First-principles data

amorphous InGaZnO4 of low density (5.24 g/cm³), O atom (of a hydroxyl; neighbours Zn at 2.12 Å (which has 4 O), In at 2.29 Å (5 O), In at 2.60 Å (6 O); H at 0.986 Å; 0.99 Å from the defect) at interstitial H (charge +1; as a hydroxyl; nearest metals Zn at 2.6 Å, Zn at 2.6 Å, In at 2.8 Å, In at 2.9 Å and Ga at 3.2 Å) by LAK with a full core hole on r²SCAN geometries (remark: such values missed their lab check; a learned potential made the glass) → O K-edge absorption onset shift relative to the same atom without the defect 1.59 eV, defect-induced shift of the same atom's O K-edge absorption centroid 0.78 eV